Compound  Space group  Functional  Result
AlAg₄Ca  Cmmm  r2SCAN  imaginary dielectric function ε_2 (interband only) at 3 eV 3.3; imaginary dielectric function ε_2 (interband only) at 5 eV 4.5
Y4Pd3Ga16  P4/mmm  r2SCAN  imaginary dielectric function ε_2 (interband only) at 0.5 eV 47; imaginary dielectric function ε_2 (interband only) at 0.75 eV 40; imaginary dielectric function ε_2 (interband only) at 1 eV 43; imaginary dielectric function ε_2 (interband only) at 1.25 eV 42; imaginary dielectric function ε_2 (interband only) at 1.5 eV 42; imaginary dielectric function ε_2 (interband only) at 2 eV 31
Ca4AuSn3  P4/mmm  r2SCAN  imaginary dielectric function ε_2 (interband only) at 0.5 eV 50; imaginary dielectric function ε_2 (interband only) at 0.75 eV 26; imaginary dielectric function ε_2 (interband only) at 1 eV 23; imaginary dielectric function ε_2 (interband only) at 1.25 eV 19; imaginary dielectric function ε_2 (interband only) at 1.5 eV 13; imaginary dielectric function ε_2 (interband only) at 2 eV 10
Ga₃Rh₂Sr  P6/mmm  r2SCAN  imaginary dielectric function ε_2 (interband only) at 0.5 eV 60; imaginary dielectric function ε_2 (interband only) at 0.75 eV 37; imaginary dielectric function ε_2 (interband only) at 1 eV 29; imaginary dielectric function ε_2 (interband only) at 1.25 eV 16; imaginary dielectric function ε_2 (interband only) at 1.5 eV 11; imaginary dielectric function ε_2 (interband only) at 2 eV 9.1
Dy3AlC  Pm-3m  r2SCAN  imaginary dielectric function ε_2 (interband only) at 0.5 eV 28; imaginary dielectric function ε_2 (interband only) at 0.75 eV 21; imaginary dielectric function ε_2 (interband only) at 1 eV 17; imaginary dielectric function ε_2 (interband only) at 1.25 eV 16; imaginary dielectric function ε_2 (interband only) at 1.5 eV 14; imaginary dielectric function ε_2 (interband only) at 2 eV 17
GaIr₄Zr₂Si₃  P4̄m2  r2SCAN  imaginary dielectric function ε_2 (interband only) at 0.5 eV 47; imaginary dielectric function ε_2 (interband only) at 0.75 eV 33; imaginary dielectric function ε_2 (interband only) at 1 eV 19; imaginary dielectric function ε_2 (interband only) at 1.25 eV 19; imaginary dielectric function ε_2 (interband only) at 1.5 eV 21; imaginary dielectric function ε_2 (interband only) at 2 eV 16
Y₆Sb₂As₃Te  C2/m  r²SCAN+rVV10  imaginary dielectric function ε_2 (interband only) at 0.5 eV 0.75; imaginary dielectric function ε_2 (interband only) at 0.75 eV 0.39; imaginary dielectric function ε_2 (interband only) at 1 eV 0.85; imaginary dielectric function ε_2 (interband only) at 1.25 eV 3.9; imaginary dielectric function ε_2 (interband only) at 1.5 eV 7.5; imaginary dielectric function ε_2 (interband only) at 2 eV 9.1
Au₂YSi₂  I4/mmm  r2SCAN  imaginary dielectric function ε_2 (interband only) at 3 eV 18; imaginary dielectric function ε_2 (interband only) at 5 eV 7.1
InAu₂Y₃  P4/mmm  r2SCAN  imaginary dielectric function ε_2 (interband only) at 3 eV 12; imaginary dielectric function ε_2 (interband only) at 5 eV 6.0
Pd₃NiLa₂Sb₄  P4̄m2  r2SCAN  imaginary dielectric function ε_2 (interband only) at 0.5 eV 68; imaginary dielectric function ε_2 (interband only) at 0.75 eV 43; imaginary dielectric function ε_2 (interband only) at 1 eV 24; imaginary dielectric function ε_2 (interband only) at 1.25 eV 17; imaginary dielectric function ε_2 (interband only) at 1.5 eV 15; imaginary dielectric function ε_2 (interband only) at 2 eV 16
AlCu₄Mn  Cmmm  r2SCAN  imaginary dielectric function ε_2 (interband only) at 3 eV 13; imaginary dielectric function ε_2 (interband only) at 5 eV 8.0
CuIr₄Y₂Si₃  P4̄m2  r2SCAN  imaginary dielectric function ε_2 (interband only) at 0.5 eV 43; imaginary dielectric function ε_2 (interband only) at 0.75 eV 41; imaginary dielectric function ε_2 (interband only) at 1 eV 39; imaginary dielectric function ε_2 (interband only) at 1.25 eV 20; imaginary dielectric function ε_2 (interband only) at 1.5 eV 21; imaginary dielectric function ε_2 (interband only) at 2 eV 23
Nb3SeS3  P63/m  r2SCAN  imaginary dielectric function ε_2 (interband only) at 3 eV 10; imaginary dielectric function ε_2 (interband only) at 5 eV 10
Al₃Ta₃Ti₂  Pmmm  r2SCAN  imaginary dielectric function ε_2 (interband only) at 0.5 eV 75; imaginary dielectric function ε_2 (interband only) at 0.75 eV 57; imaginary dielectric function ε_2 (interband only) at 1 eV 47; imaginary dielectric function ε_2 (interband only) at 1.25 eV 38; imaginary dielectric function ε_2 (interband only) at 1.5 eV 31; imaginary dielectric function ε_2 (interband only) at 2 eV 20
RhMgLa₂Sr  P4/mmm  r2SCAN  imaginary dielectric function ε_2 (interband only) at 0.5 eV 49; imaginary dielectric function ε_2 (interband only) at 0.75 eV 40; imaginary dielectric function ε_2 (interband only) at 1 eV 32; imaginary dielectric function ε_2 (interband only) at 1.25 eV 22; imaginary dielectric function ε_2 (interband only) at 1.5 eV 18; imaginary dielectric function ε_2 (interband only) at 2 eV 14
Mg₂La₃Ge₄  C2/m  r2SCAN  imaginary dielectric function ε_2 (interband only) at 0.5 eV 20; imaginary dielectric function ε_2 (interband only) at 0.75 eV 24; imaginary dielectric function ε_2 (interband only) at 1 eV 22; imaginary dielectric function ε_2 (interband only) at 1.25 eV 23; imaginary dielectric function ε_2 (interband only) at 1.5 eV 21; imaginary dielectric function ε_2 (interband only) at 2 eV 20
CaMg4Au2  P42/mnm  r2SCAN  imaginary dielectric function ε_2 (interband only) at 0.5 eV 67; imaginary dielectric function ε_2 (interband only) at 0.75 eV 81; imaginary dielectric function ε_2 (interband only) at 1 eV 57; imaginary dielectric function ε_2 (interband only) at 1.25 eV 30; imaginary dielectric function ε_2 (interband only) at 1.5 eV 26; imaginary dielectric function ε_2 (interband only) at 2 eV 14
In₃Ag₃Y₂Ca  Amm2  r2SCAN  imaginary dielectric function ε_2 (interband only) at 0.5 eV 27; imaginary dielectric function ε_2 (interband only) at 0.75 eV 41; imaginary dielectric function ε_2 (interband only) at 1 eV 45; imaginary dielectric function ε_2 (interband only) at 1.25 eV 34; imaginary dielectric function ε_2 (interband only) at 1.5 eV 24; imaginary dielectric function ε_2 (interband only) at 2 eV 18
Ga₄CuPdMg₂  Amm2  r2SCAN  imaginary dielectric function ε_2 (interband only) at 3 eV 18; imaginary dielectric function ε_2 (interband only) at 5 eV 4.9
La2Pd21Si6  Fm-3m  r2SCAN  imaginary dielectric function ε_2 (interband only) at 0.5 eV 46; imaginary dielectric function ε_2 (interband only) at 0.75 eV 40; imaginary dielectric function ε_2 (interband only) at 1 eV 26; imaginary dielectric function ε_2 (interband only) at 1.25 eV 32; imaginary dielectric function ε_2 (interband only) at 1.5 eV 31; imaginary dielectric function ε_2 (interband only) at 2 eV 23
Sn₄Cu₄Hf₃  I4̄2m  r2SCAN  imaginary dielectric function ε_2 (interband only) at 0.5 eV 0.18; imaginary dielectric function ε_2 (interband only) at 0.75 eV 5.5; imaginary dielectric function ε_2 (interband only) at 1 eV 17; imaginary dielectric function ε_2 (interband only) at 1.25 eV 25; imaginary dielectric function ε_2 (interband only) at 1.5 eV 29; imaginary dielectric function ε_2 (interband only) at 2 eV 22
MnCrAs  F4̄3m  r2SCAN  imaginary dielectric function ε_2 (interband only) at 3 eV 14; imaginary dielectric function ε_2 (interband only) at 5 eV 11
Pd₉Sc₂Sb  P4/mmm  r2SCAN  imaginary dielectric function ε_2 (interband only) at 3 eV 15; imaginary dielectric function ε_2 (interband only) at 5 eV 7.7
Cu6Zn5  Immm  r2SCAN  imaginary dielectric function ε_2 (interband only) at 3 eV 11; imaginary dielectric function ε_2 (interband only) at 5 eV 4.9
Nb3Cr8Al  R3m  r2SCAN  imaginary dielectric function ε_2 (interband only) at 0.5 eV 67; imaginary dielectric function ε_2 (interband only) at 0.75 eV 51; imaginary dielectric function ε_2 (interband only) at 1 eV 42; imaginary dielectric function ε_2 (interband only) at 1.25 eV 38; imaginary dielectric function ε_2 (interband only) at 1.5 eV 40; imaginary dielectric function ε_2 (interband only) at 2 eV 44
YLaAsTe  R3m  r²SCAN+rVV10  imaginary dielectric function ε_2 (interband only) at 0.5 eV 8.7; imaginary dielectric function ε_2 (interband only) at 0.75 eV 3.6; imaginary dielectric function ε_2 (interband only) at 1 eV 9.2; imaginary dielectric function ε_2 (interband only) at 1.25 eV 3.2; imaginary dielectric function ε_2 (interband only) at 1.5 eV 1.8; imaginary dielectric function ε_2 (interband only) at 2 eV 2.1
Ni5Ge3  Cmmm  r2SCAN  imaginary dielectric function ε_2 (interband only) at 0.5 eV 44; imaginary dielectric function ε_2 (interband only) at 0.75 eV 21; imaginary dielectric function ε_2 (interband only) at 1 eV 24; imaginary dielectric function ε_2 (interband only) at 1.25 eV 24; imaginary dielectric function ε_2 (interband only) at 1.5 eV 21; imaginary dielectric function ε_2 (interband only) at 2 eV 16
YPd7As2  I4/mmm  r2SCAN  imaginary dielectric function ε_2 (interband only) at 0.5 eV 37; imaginary dielectric function ε_2 (interband only) at 0.75 eV 21; imaginary dielectric function ε_2 (interband only) at 1 eV 16; imaginary dielectric function ε_2 (interband only) at 1.25 eV 16; imaginary dielectric function ε_2 (interband only) at 1.5 eV 20; imaginary dielectric function ε_2 (interband only) at 2 eV 24
Ti₃ScN₄  Cmmm  r2SCAN  imaginary dielectric function ε_2 (interband only) at 3 eV 2.7; imaginary dielectric function ε_2 (interband only) at 5 eV 8.3
Zn₄Rh₅Nb  P4/mmm  r2SCAN  imaginary dielectric function ε_2 (interband only) at 0.5 eV 76; imaginary dielectric function ε_2 (interband only) at 0.75 eV 48; imaginary dielectric function ε_2 (interband only) at 1 eV 29; imaginary dielectric function ε_2 (interband only) at 1.25 eV 22; imaginary dielectric function ε_2 (interband only) at 1.5 eV 21; imaginary dielectric function ε_2 (interband only) at 2 eV 19
NiRhTe4  P2/m  r²SCAN+rVV10  imaginary dielectric function ε_2 (interband only) at 3 eV 9.9; imaginary dielectric function ε_2 (interband only) at 5 eV 5.7
GaPt₂MgBa  I4̄m2  r2SCAN  imaginary dielectric function ε_2 (interband only) at 0.5 eV 42; imaginary dielectric function ε_2 (interband only) at 0.75 eV 38; imaginary dielectric function ε_2 (interband only) at 1 eV 36; imaginary dielectric function ε_2 (interband only) at 1.25 eV 27; imaginary dielectric function ε_2 (interband only) at 1.5 eV 21; imaginary dielectric function ε_2 (interband only) at 2 eV 12